{"compound": "O-covered Ir(111) (0.25 ML, fcc sites, 2×2)", "system": "surface Ir atom (bonded to O and 9 Ir, and to W of the adsorbate; 1.1 Å below the adsorbate-free surface's top heavy atom; one of 2 alike) beside reacted W(CO)6 (split into C4O4W (on Ir and O) and 2 × CO (on Ir)), areal coverage of 0.98 per square nanometer", "method": "r²SCAN+rVV10", "remark": "other products may be lower", "internuclear distance of the iridium-oxygen bond [Å]": 2.03, "Ir-Ir bond length (min) [Å]": 2.62, "maximum bond distance r_max(Ir–Ir) [Å]": 2.85, "Ir–W bond length to the adsorbate [Å]": 2.95}